{"formula": "Na2MgGeSe4", "sg": "I-4", "case": "at 1 GPa", "xc": "r2SCAN+rVV10", "remark": "doubtful: it relaxed to a cell whose proportions differ from the given one's by over 8%", "atomic volume [Å³/atom]": 25.4}
{"formula": "GaB", "sg": "R3m", "xc": "HSE06", "atomic volume [Å³/atom]": 12.2}
{"formula": "ZrSHCl", "sg": "R3m", "case": "+1.2% uniaxial strain along [1-100]", "xc": "LDA", "atomic volume [Å³/atom]": 15.9}
{"formula": "Sr2HgO2Cl2", "sg": "C2/m", "case": "-0.5% biaxial strain in the (001) plane", "xc": "r2SCAN", "atomic volume [Å³/atom]": 22.0}